DFT results

| crystal | space group | theory | result |
|---|---|---|---|
| Fe1 Si2 Zr1 | Cmce, No. 64 | r²SCAN | PDOS(EF) of zirconium 4d orbitals per eV per atom of Zr 0.57; PDOS(EF) of iron 3d orbitals per eV per atom of Fe 0.84; PDOS(EF) of silicon 3p orbitals per eV per atom of Si 0.15 |
| La1 Sn1 Yb1 | I4/mmm, No. 139 | r²SCAN | PDOS(EF) of lanthanum 5d orbitals per eV per atom of La 0.49; PDOS(EF) of lanthanum 4f orbitals per eV per atom of La 0.031; PDOS(EF) of ytterbium 5d orbitals per eV per atom of Yb 0.090; PDOS(EF) of ytterbium 4f orbitals per eV per atom of Yb 0.34; PDOS(EF) of tin 5s orbitals per eV per atom of Sn 0.002; PDOS(EF) of tin 5p orbitals per eV per atom of Sn 0.13 |
| Cr1 Fe1 Mn1 Se4 | P4122, No. 91 | r²SCAN | PDOS(EF) of manganese 3d orbitals per eV per atom of Mn 0.005; PDOS(EF) of iron 3d orbitals per eV per atom of Fe 0.35; PDOS(EF) of chromium 3d orbitals per eV per atom of Cr 0.021; PDOS(EF) of selenium 4p orbitals per eV per atom of Se 0.009 |
| Sc3ZrRu | C2/m | r²SCAN | PDOS(EF) of scandium 3d orbitals per eV per atom of Sc 0.64; PDOS(EF) of zirconium 4d orbitals per eV per atom of Zr 0.78; PDOS(EF) of ruthenium 4d orbitals per eV per atom of Ru 0.21 |
| Co2 Ni13 | P-1, No. 2 | r²SCAN | PDOS(EF) of cobalt 3d orbitals per eV per atom of Co 0.87; PDOS(EF) of nickel 3d orbitals per eV per atom of Ni 0.95 |
| orthorhombic CuS | Cmcm | r²SCAN | PDOS(EF) of copper 3d orbitals per eV per atom of Cu 0.24; PDOS(EF) of sulfur 3p orbitals per eV per atom of S 0.29 |
| C1 Ga1 Ta1 Ti1 | P63mc, No. 186 | r²SCAN | PDOS(EF) of titanium 3d orbitals per eV per atom of Ti 0.54; PDOS(EF) of tantalum 5d orbitals per eV per atom of Ta 0.38; PDOS(EF) of gallium 4s orbitals per eV per atom of Ga 0.006; PDOS(EF) of gallium 4p orbitals per eV per atom of Ga 0.12; PDOS(EF) of carbon 2p orbitals per eV per atom of C 0.030 |
| Sc4CSe2 | Cmmm | r²SCAN | PDOS(EF) of scandium 3d orbitals per eV per atom of Sc 0.93; PDOS(EF) of carbon 2p orbitals per eV per atom of C 0.072; PDOS(EF) of selenium 4p orbitals per eV per atom of Se 0.056 |